Computed values

We ran r2SCAN+rVV10 on F-43m CdS(100) on C2/m Al2O3(100) and found that its separation work is 0.52 J/m², its smallest cross-interface atomic separation is 2.39 Å and its interface dipole is 0.34 eV.

When hexagonal Ti<sub>2</sub>AlN(0001)/orthorhombic BiTaO<sub>4</sub>(100) is calculated with r2SCAN+rVV10 (remark: this method failed a lab check: work of separation), the separation work is 4.39 J/m².

When W(111) [Pm-3n]/cubic Mg<sub>2</sub>Sn(111) is calculated with r2SCAN+rVV10 (remark: this method failed a lab check: work of separation), the separation work is 2.79 J/m².

We ran r2SCAN+rVV10 on Ir(111) on top of CaMoO<sub>4</sub>(001) (remark: this method failed a lab check: a work of adhesion's change between two substrates) and found that its ideal work of separation (W<sub>sep</sub>) is 0.74 J/m², its work of adhesion W<sub>ad</sub> (at most 2γ_metal) is 0.74 J/m² and its contact angle (CA) is 138 deg.